First-principles data

We ran r2SCAN on Ag2B2Se3S in P1, no. 1 and found that its formation energy per atom is -0.16 eV atom⁻¹. We ran r2SCAN on Sr2ZnGa3 in Cm, no. 8 and found that its formation energy per atom is -0.50 eV atom⁻¹. We ran PBEsol on Ca4MgTe5 in R-3m, no. 166 and found that its formation energy per atom is -1.49 eV atom⁻¹. We ran MACE-MPA-0 (machine-learned potential) on Na2Be2AsP in Imma, no. 74 and found that its formation energy per atom is -0.42 eV atom⁻¹.